DFT results

Q: What does WC give for ordered InSb₀.₇₅P₀.₂₅ (space group P4̄3m) (remark: doubtful: it includes the strain energy of another functional's geometry)?
A: The energy relative to the composition-weighted average of InP and InSb in their F4̄3m forms is 32.44 meV/atom.